r²SCAN run on Ta2Ge in I4/mcm, neutral N interstitial, 24-atom cell, Ta-rich finished: formation energy = -0.5 eV